DFT results

formula	space group	case	theory	remark	isotropic ²⁷Al hyperfine coupling a [MHz]	axial ²⁷Al hyperfine coupling b (A∥ = a + 2b) [MHz]
α-alumina	-	Ca<sub>Al</sub>-C<sub>O</sub>, charge -1, spin 1, about C1 symmetry, nucleus: Al with 5 O at 1.86 to 2.01 Å and 1 C at 1.94 Å, 1.94 Å from the atom with the most spin	r2SCAN on HSE06 geometries	the isotropic part lacks core polarization	22.1	4.88
wurtzite aluminum nitride	No. 186	V<sub>Al</sub>-Si<sub>Al</sub>, charge +1, spin 3/2, about C1 symmetry, nucleus: Al with 4 N at 1.86 to 1.92 Å, 4.6 Å from the atom with the most spin	DD-PBE0 on HSE06 geometries	the ground state is unsure; the isotropic part lacks core polarization	-9.74	0.34